DFT results

Calculations on interstitial H in a heterostructure of monoclinic HfO$_2$(010) between TiN(001) electrodes carrying 7.5 extra O per square nanometre (separation of 2.1 Å from the electrode's top atomic plane facing interface 1, areal concentration 9.4×10¹³ cm⁻²) with DFT (PBEsol) (remark: one site in one model; its own relaxation would lower it; not checked against measurements) yield a formation energy at the electrode's Fermi level (against H2 molecules) of -0.74 eV.
With ωB97M-V//ωB97X-D3(BJ), we obtain for gaseous Ti(OEt)2 (name: diethoxotitanium) a ground-state spin multiplicity of 3.
Calculations on Sb replacing Ga in wurtzite GaN (space group P6$_3$mc, no. 186) (spin-polarized, total moment 0 μB at charge state +2 and 1 μB at charge state +1) with HISS (remark: from an extrapolated curve; such values missed their lab check) yield a relaxation energy (charge +1, from the geometry of charge +2) of 0.78 eV and a Huang Rhys factor (charge +1, from the geometry of charge +2) of 18.
Calculations on an N atom (bonded to N) of intact adsorbed N2 on bare RuAl (110) substrate (surface concentration Γ = 1.00 nm⁻²) with r2SCAN ΔSCF on r2SCAN+rVV10 geometries (remark: its lab check passed, but had no case like this) yield a core-level N 1s binding energy (from the Fermi level, calibrated to one measured line) of 398.60 eV.
With rev-vdW-DF2, we obtain for S* on clean NiAl(110) (at an adsorbate coverage of 1.08 per square nanometre) a shortest bond from adsorbate S to surface Ni of 2.27 Å.
Calculations on an In atom (with a share of the trapped electrons; neighbours O at 2.18, 2.23, 2.25 and 2.60 Å; nearest metal In at 3.07 Å; 1.58 Å from the defect) at an O vacancy holding one H (charge -1; as H on metal; the missing O was bonded to 2 In and 1 Zn; nearest metals In at 1.6 Å, In at 1.8 Å, Zn at 2.3 Å, In at 3.2 Å and In at 3.3 Å) in amorphous oxide of In and Zn in the atomic ratio 1:1 with DFT (r2SCAN) (remark: a learned potential made the glass; the structure isn't a minimum in HSE06; it may ionize in a larger cell; metals trap two of the electrons, and in HSE06 such forms are almost never as stable as charge +1) yield a gain of s electrons in the atom's sphere (relative to the same atom without the defect) of 0.17.
With hybrid DFT (HSE06), we obtain for W on Si's site in 4H-SiC (space group P63mc) (on the 2a site with 4 C neighbours at a mean 1.88 Å) a distance from the W atom to its nearest neighbour, C (charge -1) of 2.04 Å and a displacement of the W atom from the lattice site (charge -1) of 0.10 Å.
Calculations on the surface step cyclo[CH(SiCl$_3$)CHCHCHCH]* → cyclo[CH(SiCl$_2$)CHCHCHCH]* + Cl* on the Ru/Si-terminated CsCl-type RuSi(110) surface with r2SCAN+rVV10//rev-vdW-DF2 (remark: not checked against measurements) yield a reaction energy (each species adsorbed separately) of -0.76 eV.